ordered GaP0.2As0.8 (100) [I-4m2, #119] (6.0 Å film) was studied in PBEsol, where its surface energy σ equals 0.8 J m-2.
A free-standing 2D crystal of AsP was studied in HSEsol, where its E_vac − E_VBM equals 6.3 eV.